First-principles data

formula, symmetry, system, theory, remark, result
CoCuGeSi, No. 6, -, PBEsol, -, a-axis length 5.269 Å; b-axis length 3.387 Å; unit-cell edge length c 5.797 Å; ρ 7.165 g/cm3; average nearest-neighbor distance ⟨d_NN⟩ 2.310 Å; β angle of the conventional unit cell 90.07 degrees
VTa2NbS8, Pmmm, -, PBEsol, -, distance from sulfur to the furthest atom in its first coordination sphere 2.511 Å
Zr2Si4C5, R-3m, -, LDA, -, density of electronic states g(E) within roughly 0.4 eV on either side of the Fermi level 0.215 states/eV per atom
CrFeRh₂, No. 139, -, rVV10, doubtful, density of electronic states g(E) within roughly 0.4 eV on either side of the Fermi level 1.085 states/eV per atom; near-E_F spin polarization -22.36 %; largest single-site spin moment (m_max) 2.382 μB
F₃Fe₂O, No. 63, "(001) biaxial strain, ε_∥ = +1%, ε_⊥ = 0", LDA+U, not the ground state, calculated band-gap energy 0.00 eV
InN₇Sc₄Y₂, No. 8, [100] axis strained uniaxially by -2.25%, PET-OMAD-S (machine-learned potential), -, "strain energy 5.789 meV per atom; σ (uniaxial, tension positive) -6.990 GPa"
MgAgZnSi, F-43m, -, PBEsol, -, V/N 16.4 Å3/atom
Nb3WO8, P2/m, -2% biaxial strain in the (001) plane, r²SCAN, -, distance from niobium to the furthest atom in its first coordination sphere 2.077 Å; ε_⊥ (normal to the (001) plane) 2.172 %
wurtzite GeSi, -, -, r²SCAN, -, heat of formation 0.03 eV/atom
Gd₃Nd₂Sb₃, No. 193, -, PBE+U, -, heat of formation -0.93 eV/atom
GaO₆Sr₂V, No. 123, -, TPSS, -, density of electronic states g(E) within roughly 0.2 eV on either side of the Fermi level 0.091 states/eV per atom
In2GaYN4, P3m1, -, PET-MAD-S 1.6 (machine-learned potential), -, stiffness matrix element C44 38.42 GPa